Ru(acac)3-based thermal ALD of ruthenium on ruthenium (0001) with N$_2$H$_4$ as the reactant gas, doses: 10 Pa for 2 s then 100 Pa for 10 s, with 5 s purges, acac: acetylacetonate | a mean-field microkinetic model on optB88-vdW//rev-vdW-DF2 (worse than guessing on published processes) (remark: this model missed its lab check; the model has no sink for the precursor's carbon, so any that stays limits growth; no growth of Ru, with solid C favoured; that may be false, as this functional puts deposition too far uphill) | net growth per cycle (GPC) of Ru at 100 °C: 0.00 atoms/nm² | net growth per cycle (GPC) of Ru at 200 °C: 0.024 atoms/nm²